First-principles data

CdZn2O3 (P3m1), +2% biaxial strain in the (0001) plane by PBE → volume 14.0 Å³/atom
orthorhombic GePt2Si (Pmn21), biaxially strained by +1% in the (010) plane by PET-OMat-S (machine-learned potential) → volume 16.2 Å³/atom